DFT results

Compound & Space group & Method & Calculated smallest valence-to-conduction band separation at the same k-point [eV] \\
\hline
wolframite-type ReMnO$_{4}$ & P2/c & DFT-HSE06 & 1.61 \\